SnGeO₄, thin (001)-oriented layer, film thickness ca. 8 Å, Miller indices {101} in the underlying tetragonal lattice, Se substitution at the outermost O positions by DFT (PBEsol) → ionization energy 5.32 eV
NiRuSi₂(100) surface [No. 4], d_slab = 9.1 Å by HSE06 hybrid DFT → computed band gap 0.00 eV
Zr₂SrBaO₆ [No. 121] by r2SCAN meta-GGA → computed widest gap near the Fermi level 4.054 eV, computed gap between filled and empty levels 4.054 eV
Bi₂Sb₂SeTe₅(010) surface [No. 8], d_slab = 8.6 Å by PET-OMAD-S (machine-learned potential) → surface energy 0.40 J/m2